Simulation summary

formula	space group	system	functional	surface broken bond density D$_b$ [per nm²]	elastic stiffness C′_33 (x′_3 along the plane normal) [GPa]
orthorhombic hafnium oxide (HfO$_2$)	Pca2$_1$	decohesion between adjacent (100) planes, polar orthorhombic structure, axes b < c < a, cut between atomic planes 0.17 Å apart, with O outermost on both sides	r2SCAN	39.4	411